| crystal | method | shortest interfacial C–Mo bond, adsorbate C to surface Mo [Å] | shortest interfacial H–Mo bond, adsorbate H to surface Mo [Å] | shortest interfacial O–Mo bond, adsorbate O to surface Mo [Å] | longest carbon-carbon bond length in the adsorbate [Å] | C–H bond distance in the adsorbate [Å] | C–O bond distance in the adsorbate [Å] |
|---|---|---|---|---|---|---|---|
| CHCHCHCH(CH)O(ads) on Mo(111) | rev-vdW-DF2 | 2.18 | 2.10 | 2.10 | 1.54 | 1.17 | 1.46 |